{"formula": "PtCo2Rh3Al6", "sg": "Cmmm", "xc": "HSE06", "remark": "doubtful: it includes the strain energy of another functional's geometry", "ΔEf [eV per atom]": -1.1}
{"formula": "monoclinic AgNCO", "sg": "P2₁/m", "measured": "formation enthalpy -23.1 kcal/mol (calorimetry)", "xc": "rev-vdW-DF2", "ΔEf [eV per atom]": -0.3}